compound	space group	case	method	result
magnesium monosulfide	P4_2/mnm	-	DD-RSH-CAM	calculated electronic band gap 5.64 eV
AgHf2O6B	P2_1/c	-	HSE06 hybrid DFT	formation energy -2.78 eV per atom
tetragonal strontium zirconium trioxide(110) surface	-	-	r2SCAN meta-GGA	surface energy per unit area 1.21 J m-2
Hf3Ni2Si2O4	I4/mmm	double counting: following, bands: pbesol, kelvin: 600	PBEsol+DMFT at 600 K	magnetic-ion PDOS normalized to the total DOS at the poorer DMFT gap edge (0 when the gap is absent or determined by a wide band) 0.00 %